DFT results

rubidium tetrachlorozincate (Rb2ZnCl4) [#139] by GGA-PBEsol => mean electron effective mass 0.51 electron masses